Simulation summary

## ZrCoSi (Pnma), (010) surface, 3.8 Å film
PBEsol results
calculated band gap: 0.00 eV

## CsRhSe2 (R-3m)
M05 results
calculated band gap: 2.56 eV

## WCo2Ni, film, in (100) orientation,, approximately 9 Å in thickness, {110}-oriented in the parent tetragonal frame, iridium in place of the outermost cobalt
HSE06 results
calculated band gap: 0.00 eV

## Ca2AgAu3Si2S8 (#3)
r2SCAN0 results
calculated band gap: 2.76 eV

## CoPtNi2Al2 (P4mm), (110) surface, 8.0 Å film
PBEsol results
calculated band gap: 0.00 eV

## Ta8Pd, film, in (100) orientation,, roughly 10 angstroms thick
r²SCAN results
calculated band gap: 0.00 eV

## Fe4Pt4Pd2MnNi5 (P2/m)
r²SCAN results
calculated band gap: 0.00 eV

## NbCu2Al (#123)
r²SCAN results
calculated band gap: 0.00 eV